Simulation summary

| Formula | Case | Method | Remark | d_min(Pd–F), q = -2 [Å] | off-centre displacement of the Pd atom at charge -2 [Å] | d_min(Pd–F), q = -3 [Å] | off-centre displacement of the Pd atom at charge -3 [Å] | d_min(Pd–Ca), q = -4 [Å] | off-centre displacement of the Pd atom at charge -4 [Å] |
|---|---|---|---|---|---|---|---|---|---|
| cubic CaF₂ | Pd at the Ca position (Pd_{Ca}) | r²SCAN | this charge state isn't settled | 2.40 | 0.88 | 2.53 | 1.15 | 2.77 | 1.24 |